Calculated properties

formula; space group; system; method; remark; result; lab value
AuNi; P4/nmm; -; DFT-PBEsol; doubtful; unit cell dimension c 6.828 Å; -
2H-tungsten diselenide; -; -3% axial strain in the [11-20] direction; r2SCAN+D3(BJ); -; "unit cell dimension c 13.14 Å; density 9.394 g/cc; mean nearest-neighbour distance 2.515 Å; d_min(Se–first shell) 2.515 Å; longest Se–X distance (X = first-shell neighbor) 2.538 Å; mean transverse normal strain 0.534 %"; unstrained WSe2 (hexagonal, P63/mmc): a = 3.29, c = 12.95 Å, density 9 g/cm³
BaO6S2; R3; -; rVV10; doubtful; unit cell dimension c 15.83 Å; -
gallium vanadate; I-4; -; hybrid DFT (HSE06); -; "unit cell dimension c 8.058 Å; density 2.458 g/cc; mean nearest-neighbour distance 1.712 Å; d_min(V–first shell) 1.691 Å; longest V–X distance (X = first-shell neighbor) 1.691 Å"; -
K2LiSb; R3m; -; DFT-PBEsol; doubtful; unit cell dimension c 17.07 Å; -
AgCuIn; I4mm; (100) plane strained biaxially by -3%; DFT (r2SCAN); -; "unit cell dimension c 9.118 Å; density 9.444 g/cc; mean nearest-neighbour distance 2.745 Å; d_min(In–first shell) 2.784 Å; longest In–X distance (X = first-shell neighbor) 3.474 Å; (100) out-of-plane strain 6.024 %"; -
AlPSZn; R3m; (10-10) plane strained biaxially by +1%; DFT (r2SCAN); -; "unit cell dimension c 18.94 Å; density 3.187 g/cc; mean nearest-neighbour distance 2.331 Å; d_min(S–first shell) 2.317 Å; longest S–X distance (X = first-shell neighbor) 2.394 Å; (10-10) out-of-plane strain -0.719 %"; -
wurtzite zinc selenide; -; (10-10) plane strained biaxially by -1.5%; DFT (r2SCAN); -; "unit cell dimension c 6.473 Å; density 5.361 g/cc; mean nearest-neighbour distance 2.436 Å; d_min(Se–first shell) 2.436 Å; longest Se–X distance (X = first-shell neighbor) 2.448 Å; (10-10) out-of-plane strain 1.247 %"; unstrained ZnSe (wurtzite, P63mc): a = 3.996, c = 6.55 Å, density 5.26 g/cm³ (300 K)